Simulation summary

- LaAgMo2O8 [I-4], at 15 GPa: r²SCAN (remark: without LO-TO splitting) highest Γ-point phonon frequency 909 1/cm
- ZnCd₄SSe₄ [Imm2, No. 44]: PET-MAD-S 1.6 (machine-learned potential) (remark: without LO-TO splitting) highest Γ-point phonon frequency 271 1/cm
- Ca₂GeI₆ [R-3m, No. 166], in the Sr₂GeI₆ lattice: PET-OMAD-S+D3(BJ) (machine-learned potential) (remark: without LO-TO splitting) highest Γ-point phonon frequency 219 1/cm
- Pb2AlTaO6 [Fm-3m]: SevenNet-0 (machine-learned potential) (remark: without LO-TO splitting) highest Γ-point phonon frequency 811 1/cm
- Si6GeCSn4 [C2], +2.4% biaxial strain in the (001) plane, other dimensions held: PET-MAD-S 1.6 (machine-learned potential) (remark: without LO-TO splitting) highest Γ-point phonon frequency 552 1/cm
- CsNaSn₂Cl₆ [R3, No. 146]: r²SCAN (remark: without LO-TO splitting) highest Γ-point phonon frequency 274 1/cm
- Sr₂CuSn₃ [Cm, No. 8]: MACE-MPA-0 (machine-learned potential) (remark: without LO-TO splitting) highest Γ-point phonon frequency 147 1/cm
- ZrMo₂N [P4/nmm, No. 129]: HSE06 (remark: doubtful; without LO-TO splitting) highest Γ-point phonon frequency 567 1/cm
- VAu₃Cu₂ [P4/mmm, No. 123]: PET-MAD-S 1.6 (machine-learned potential) (remark: not the ground state; without LO-TO splitting) highest Γ-point phonon frequency 240 1/cm
- LaAgOSe [P4/nmm, No. 129], -2% uniaxial deformation along [001]: PBEsol (remark: without LO-TO splitting) highest Γ-point phonon frequency 423 1/cm
- SrCaCdAsSb [Cmc21], +2% uniaxial strain along [100], other dimensions held: PBEsol (remark: without LO-TO splitting) highest Γ-point phonon frequency 213 1/cm
- Ti₃Au [P4/mmm, No. 123], in the Ti₃Cu lattice: PBEsol (remark: without LO-TO splitting) highest Γ-point phonon frequency 329 1/cm